{"compound": "amorphous oxide of In and Ga in the atomic ratio 1:1", "system": "O atom (neighbours Ga at 2.01 Å (which has 5 O), Ga at 2.02 Å (5 O), In at 2.22 Å (6 O), In at 2.25 Å (4 O); 4.38 Å from the defect) at an O vacancy holding one H (charge 0; as H on metal; the missing O was bonded to 1 In and 2 Ga; nearest metals In at 2.1 Å, Ga at 2.1 Å, Ga at 2.2 Å, Ga at 3.1 Å and In at 3.4 Å)", "method": "LAK on r2SCAN geometries", "remark": "a learned potential made the glass; this form is never the stable one in HSE06", "Ns↑ − Ns↓ in the atom's PAW sphere [electrons]": 0.005, "np↑ − np↓ within the atomic PAW sphere [electrons]": 0.055}
{"compound": "amorphous indium gallium zinc oxide with an atomic ratio of In:Ga:Zn = 3:1:1", "system": "O atom (neighbours Ga at 1.90 Å (which has 5 O), Ga at 1.90 Å (4 O), In at 2.09 Å (4 O); 4.33 Å from the defect) at an O vacancy holding one H (charge 0; as H on metal; the missing O was bonded to 1 In and 3 Zn; nearest metals Zn at 2.0 Å, Zn at 2.0 Å, In at 2.2 Å, Zn at 2.8 Å and In at 3.0 Å)", "method": "r2SCAN", "remark": "a learned potential made the glass; it may ionize in a larger cell; this form is never the stable one in HSE06", "Ns↑ − Ns↓ in the atom's PAW sphere [electrons]": 0.008, "np↑ − np↓ within the atomic PAW sphere [electrons]": 0.037}
{"compound": "amorphous indium gallium zinc oxide with an atomic ratio of In:Ga:Zn = 1:3:2", "system": "O atom (neighbours Ga at 1.86 Å (which has 3 O), Ga at 1.88 Å (4 O), Zn at 1.96 Å (4 O); 2.74 Å from the defect) at an O vacancy with one H 3.6 Å away (charge 0; as H on metal; the missing O was bonded to 1 Ga and 3 Zn; the metals nearest to the vacant site are Zn at 1.4 Å, Ga at 1.8 Å, Ga at 3.2 Å, Zn at 3.4 Å and Ga at 3.6 Å)", "method": "LAK on r2SCAN geometries", "remark": "a learned potential made the glass; this form is never the stable one in HSE06", "Ns↑ − Ns↓ in the atom's PAW sphere [electrons]": 0.006, "np↑ − np↓ within the atomic PAW sphere [electrons]": 0.057}
{"compound": "amorphous oxide of Ga and Zn in the atomic ratio 5:1", "system": "Ga atom (neighbours O at 1.82, 1.86 and 1.87 Å; nearest metal Ga at 3.13 Å; 1.76 Å from the defect) with the most spin in its sphere at an O vacancy with one H 2.3 Å away (charge 0; as H on metal; the missing O was bonded to 3 Ga; the metals nearest to the vacant site are Ga at 1.8 Å, Ga at 2.0 Å, Ga at 2.2 Å, Ga at 3.1 Å and Zn at 3.4 Å)", "method": "r2SCAN", "remark": "a learned potential made the glass; this form is never the stable one in HSE06", "Ns↑ − Ns↓ in the atom's PAW sphere [electrons]": 0.103, "np↑ − np↓ within the atomic PAW sphere [electrons]": 0.121, "local d spin magnetization in the PAW sphere [electrons]": 0.005}
{"compound": "amorphous oxide of Ga and Zn in the atomic ratio 1:1", "system": "O atom (neighbours Ga at 1.91 Å (which has 4 O), Ga at 1.94 Å (4 O), Zn at 2.03 Å (4 O), Zn at 2.19 Å (3 O); 3.31 Å from the defect) at an O vacancy holding one H (charge 0; as H on metal; the missing O was bonded to 1 Ga and 3 Zn; nearest metals Zn at 1.7 Å, Zn at 2.0 Å, Ga at 2.2 Å, Zn at 2.7 Å and Zn at 3.0 Å)", "method": "HSE06 on r2SCAN geometries", "remark": "a learned potential made the glass; it may ionize in a larger cell; this form is never the stable one in HSE06", "Ns↑ − Ns↓ in the atom's PAW sphere [electrons]": 0.007, "np↑ − np↓ within the atomic PAW sphere [electrons]": 0.034}
{"compound": "amorphous oxide of In and Ga in the atomic ratio 1:2", "system": "O atom (neighbours Ga at 1.86 Å (which has 3 O), Ga at 1.86 Å (5 O), In at 2.17 Å (5 O); 2.96 Å from the defect) at an O vacancy with one H 2.5 Å away (charge 0; as H on metal; the missing O was bonded to 1 In and 3 Ga; the metals nearest to the vacant site are Ga at 1.8 Å, Ga at 2.0 Å, Ga at 2.3 Å, In at 2.6 Å and Ga at 3.2 Å)", "method": "LAK on r2SCAN geometries", "remark": "a learned potential made the glass; this form is never the stable one in HSE06", "Ns↑ − Ns↓ in the atom's PAW sphere [electrons]": 0.005, "np↑ − np↓ within the atomic PAW sphere [electrons]": 0.036}
{"compound": "amorphous indium gallium zinc oxide with an atomic ratio of In:Ga:Zn = 3:1:2", "system": "H atom (neighbours In at 1.79 Å (which has 4 O), Zn at 2.12 Å (4 O); nearest O at 2.37 and 2.58 Å) at an O vacancy with one H 2.7 Å away (charge 0; as H on metal; the missing O was bonded to 1 In, 1 Ga and 2 Zn; the metals nearest to the vacant site are Ga at 1.7 Å, In at 2.0 Å, Zn at 2.8 Å, Zn at 3.0 Å and Zn at 3.0 Å)", "method": "r2SCAN", "remark": "a learned potential made the glass; it may ionize in a larger cell; this form is never the stable one in HSE06", "Ns↑ − Ns↓ in the atom's PAW sphere [electrons]": 0.029}
{"compound": "amorphous oxide of Ga and Zn in the atomic ratio 1:5", "system": "O atom (neighbours Zn at 1.96 Å (which has 3 O), Zn at 1.99 Å (4 O), Zn at 2.00 Å (4 O), Zn at 2.01 Å (4 O); 2.19 Å from the defect) at an O vacancy holding one H (charge 0; as H on metal; the missing O was bonded to 4 Zn; nearest metals Zn at 1.8 Å, Zn at 1.9 Å, Zn at 2.1 Å, Zn at 2.4 Å and Zn at 3.6 Å)", "method": "LAK on r2SCAN geometries", "remark": "a learned potential made the glass; this form is never the stable one in HSE06", "Ns↑ − Ns↓ in the atom's PAW sphere [electrons]": 0.008, "np↑ − np↓ within the atomic PAW sphere [electrons]": 0.060}
{"compound": "am-Ga2O3", "system": "Ga atom (neighbours O at 1.85, 1.85 and 1.89 Å; nearest metal Ga at 2.82 Å; 1.41 Å from the defect) with the most spin in its sphere at an O vacancy with one H 2.9 Å away (charge 0; as H on metal; the missing O was bonded to 3 Ga; the metals nearest to the vacant site are Ga at 1.4 Å, Ga at 1.8 Å, Ga at 2.6 Å, Ga at 3.4 Å and Ga at 3.5 Å)", "method": "r2SCAN", "remark": "a learned potential made the glass; this form is never the stable one in HSE06", "Ns↑ − Ns↓ in the atom's PAW sphere [electrons]": 0.112, "np↑ − np↓ within the atomic PAW sphere [electrons]": 0.108, "local d spin magnetization in the PAW sphere [electrons]": 0.008}
{"compound": "amorphous oxide of In and Zn in the atomic ratio 2:1", "system": "In atom (neighbours O at 2.10, 2.13, 2.14, 2.14 and 2.15 Å; nearest metal Zn at 3.07 Å; 4.04 Å from the defect) at an O vacancy with one H 2.6 Å away (charge 0; as H on metal; the missing O was bonded to 3 In and 1 Zn; the metals nearest to the vacant site are In at 1.8 Å, Zn at 1.9 Å, In at 2.2 Å, In at 2.7 Å and In at 3.4 Å)", "method": "r2SCAN", "remark": "a learned potential made the glass; the structure isn't a minimum in HSE06; it may ionize in a larger cell; this form is never the stable one in HSE06", "Ns↑ − Ns↓ in the atom's PAW sphere [electrons]": 0.003, "np↑ − np↓ within the atomic PAW sphere [electrons]": 0.000, "local d spin magnetization in the PAW sphere [electrons]": 0.001}
{"compound": "amorphous indium gallium zinc oxide with an atomic ratio of In:Ga:Zn = 1:4:1", "system": "Ga atom (neighbours O at 1.84, 1.85 and 1.85 Å; nearest metal Ga at 3.06 Å; 1.69 Å from the defect) with the most spin in its sphere at an O vacancy with one H 4.3 Å away (charge 0; as H on metal; the missing O was bonded to 3 Ga; the metals nearest to the vacant site are Ga at 1.7 Å, Zn at 2.0 Å, In at 2.1 Å, Ga at 3.1 Å and Zn at 3.4 Å)", "method": "LAK on r2SCAN geometries", "remark": "a learned potential made the glass; this form is never the stable one in HSE06", "Ns↑ − Ns↓ in the atom's PAW sphere [electrons]": 0.095, "np↑ − np↓ within the atomic PAW sphere [electrons]": 0.105, "local d spin magnetization in the PAW sphere [electrons]": 0.006}
{"compound": "amorphous indium gallium zinc oxide with an atomic ratio of In:Ga:Zn = 4:1:1", "system": "O atom (neighbours Zn at 1.83 Å (which has 3 O), In at 2.19 Å (6 O), In at 2.25 Å (5 O); 2.84 Å from the defect) at an O vacancy (charge +1; the missing O was bonded to 2 In, 1 Ga and 1 Zn; nearest metals Zn at 1.9 Å, Ga at 2.0 Å, In at 2.5 Å, In at 2.7 Å and Ga at 3.2 Å)", "method": "r2SCAN", "remark": "a learned potential made the glass; the structure isn't a minimum in HSE06; this form is never the stable one in HSE06", "Ns↑ − Ns↓ in the atom's PAW sphere [electrons]": 0.003, "np↑ − np↓ within the atomic PAW sphere [electrons]": 0.061}
{"compound": "amorphous InGaZnO4 of low density (5.24 g/cm³)", "system": "O atom (neighbours Zn at 1.90 Å (which has 4 O), In at 2.04 Å (4 O), In at 2.15 Å (5 O); 2.36 Å from the defect) at an O vacancy with one H 4.1 Å away (charge 0; as H on metal; the missing O was bonded to 2 In and 1 Zn; the metals nearest to the vacant site are In at 1.8 Å, In at 1.9 Å, Zn at 2.2 Å, Zn at 2.5 Å and In at 3.5 Å)", "method": "r2SCAN", "remark": "a learned potential made the glass; this form is never the stable one in HSE06", "Ns↑ − Ns↓ in the atom's PAW sphere [electrons]": 0.005, "np↑ − np↓ within the atomic PAW sphere [electrons]": 0.081}
{"compound": "amorphous oxide of Ga and Zn in the atomic ratio 2:1", "system": "O atom (neighbours Ga at 1.80 Å (which has 4 O), Ga at 1.85 Å (4 O), Zn at 1.97 Å (4 O); 2.37 Å from the defect) at an O vacancy (charge +1; the missing O was bonded to 2 Ga and 1 Zn; nearest metals Ga at 1.7 Å, Zn at 2.3 Å, Ga at 3.1 Å, Ga at 3.3 Å and Ga at 3.4 Å)", "method": "r2SCAN", "remark": "a learned potential made the glass; it may ionize in a larger cell; this form is never the stable one in HSE06", "Ns↑ − Ns↓ in the atom's PAW sphere [electrons]": 0.010, "np↑ − np↓ within the atomic PAW sphere [electrons]": 0.053}
{"compound": "amorphous In-Ga-Zn oxide (In:Ga:Zn = 4:2:3)", "system": "In atom (neighbours O at 2.07, 2.08, 2.08, 2.23 and 2.38 Å; nearest metal In at 2.97 Å; 6.09 Å from the defect) at an O vacancy holding one H (charge 0; as H on metal; the missing O was bonded to 2 In and 1 Zn; nearest metals Zn at 1.8 Å, In at 1.8 Å, In at 3.3 Å, Ga at 3.5 Å and In at 3.5 Å)", "method": "r2SCAN", "remark": "a learned potential made the glass; it may ionize in a larger cell; this form is never the stable one in HSE06", "Ns↑ − Ns↓ in the atom's PAW sphere [electrons]": 0.003, "np↑ − np↓ within the atomic PAW sphere [electrons]": -0.001, "local d spin magnetization in the PAW sphere [electrons]": 0.001}
{"compound": "amorphous oxide of In and Ga in the atomic ratio 2:1", "system": "In atom (neighbours O at 2.13, 2.13, 2.16, 2.16, 2.29 and 2.43 Å; nearest metal Ga at 3.02 Å; 3.85 Å from the defect) at an O vacancy (charge +1; the missing O was bonded to 2 In and 1 Ga; nearest metals In at 2.0 Å, Ga at 2.0 Å, In at 2.0 Å, In at 3.5 Å and In at 3.9 Å)", "method": "r2SCAN", "remark": "a learned potential made the glass; the structure isn't a minimum in HSE06; it may ionize in a larger cell; this form is never the stable one in HSE06", "Ns↑ − Ns↓ in the atom's PAW sphere [electrons]": 0.004, "np↑ − np↓ within the atomic PAW sphere [electrons]": 0.000, "local d spin magnetization in the PAW sphere [electrons]": 0.001}
{"compound": "amorphous oxide of In and Zn in the atomic ratio 1:1", "system": "Zn atom (neighbours O at 1.87 and 1.91 Å; H at 1.66 Å; nearest metal Zn at 2.78 Å; 1.66 Å from the defect) at an O vacancy holding one H (charge 0; as H on metal; the missing O was bonded to 1 In and 2 Zn; nearest metals Zn at 1.8 Å, Zn at 1.9 Å, In at 2.7 Å, Zn at 3.2 Å and Zn at 3.7 Å)", "method": "LAK on r2SCAN geometries", "remark": "a learned potential made the glass; this form is never the stable one in HSE06", "Ns↑ − Ns↓ in the atom's PAW sphere [electrons]": -0.003, "np↑ − np↓ within the atomic PAW sphere [electrons]": 0.010, "local d spin magnetization in the PAW sphere [electrons]": 0.014}
{"compound": "amorphous oxide of In and Ga in the atomic ratio 1:5", "system": "O atom (neighbours Ga at 1.79 Å (which has 3 O), Ga at 2.07 Å (5 O), In at 2.13 Å (4 O); 2.61 Å from the defect) at an O vacancy with one H 3.9 Å away (charge 0; as H on metal; the missing O was bonded to 1 In and 2 Ga; the metals nearest to the vacant site are Ga at 1.8 Å, In at 1.8 Å, Ga at 2.3 Å, In at 3.3 Å and Ga at 3.5 Å)", "method": "r2SCAN", "remark": "a learned potential made the glass; this form is never the stable one in HSE06", "Ns↑ − Ns↓ in the atom's PAW sphere [electrons]": 0.002, "np↑ − np↓ within the atomic PAW sphere [electrons]": 0.065}
{"compound": "amorphous indium gallium zinc oxide with an atomic ratio of In:Ga:Zn = 1:1:2", "system": "In atom (neighbours O at 2.04, 2.09, 2.12, 2.16 and 2.17 Å; nearest metal Zn at 3.00 Å; 3.94 Å from the defect) at an O vacancy holding one H (charge 0; as H on metal; the missing O was bonded to 3 In and 1 Zn; nearest metals Zn at 1.9 Å, In at 2.0 Å, In at 2.3 Å, In at 2.6 Å and Zn at 3.7 Å)", "method": "LAK on r2SCAN geometries", "remark": "a learned potential made the glass; it may ionize in a larger cell; this form is never the stable one in HSE06", "Ns↑ − Ns↓ in the atom's PAW sphere [electrons]": 0.006, "np↑ − np↓ within the atomic PAW sphere [electrons]": 0.005, "local d spin magnetization in the PAW sphere [electrons]": 0.001}
{"compound": "amorphous indium gallium zinc oxide with an atomic ratio of In:Ga:Zn = 3:2:1", "system": "In atom (neighbours O at 2.08, 2.09, 2.14 and 2.15 Å; nearest metal Ga at 3.04 Å; 1.94 Å from the defect) at an O vacancy with one H 3.3 Å away (charge 0; as H on metal; the missing O was bonded to 1 Ga and 3 Zn; the metals nearest to the vacant site are Ga at 1.7 Å, In at 1.9 Å, Zn at 2.2 Å, Ga at 3.3 Å and In at 3.8 Å)", "method": "LAK on r2SCAN geometries", "remark": "a learned potential made the glass; this form is never the stable one in HSE06", "Ns↑ − Ns↓ in the atom's PAW sphere [electrons]": 0.052, "np↑ − np↓ within the atomic PAW sphere [electrons]": 0.056, "local d spin magnetization in the PAW sphere [electrons]": 0.011}
{"compound": "amorphous oxide of In and Zn in the atomic ratio 1:5", "system": "In atom (neighbours O at 2.07, 2.08, 2.13, 2.14 and 2.18 Å; nearest metal Zn at 2.82 Å; 5.03 Å from the defect) at an O vacancy holding one H (charge 0; as H on metal; the missing O was bonded to 2 In and 1 Zn; nearest metals Zn at 2.0 Å, In at 2.1 Å, In at 2.6 Å, Zn at 2.8 Å and Zn at 3.0 Å)", "method": "HSE06 on r2SCAN geometries", "remark": "a learned potential made the glass; it may ionize in a larger cell; this form is never the stable one in HSE06", "Ns↑ − Ns↓ in the atom's PAW sphere [electrons]": 0.003, "np↑ − np↓ within the atomic PAW sphere [electrons]": 0.003, "local d spin magnetization in the PAW sphere [electrons]": 0.001}
{"compound": "amorphous oxide of Ga and Zn in the atomic ratio 1:2", "system": "Ga atom (neighbours O at 1.83, 1.90 and 1.91 Å; nearest metal Ga at 3.12 Å; 1.72 Å from the defect) with the most spin in its sphere at an O vacancy holding one H (charge 0; as H on metal; the missing O was bonded to 3 Ga; nearest metals Ga at 1.7 Å, Ga at 1.9 Å, Ga at 2.3 Å, Zn at 3.4 Å and Zn at 3.7 Å)", "method": "HSE06 on r2SCAN geometries", "remark": "a learned potential made the glass; it may ionize in a larger cell; this form is never the stable one in HSE06", "Ns↑ − Ns↓ in the atom's PAW sphere [electrons]": 0.166, "np↑ − np↓ within the atomic PAW sphere [electrons]": 0.104, "local d spin magnetization in the PAW sphere [electrons]": 0.005}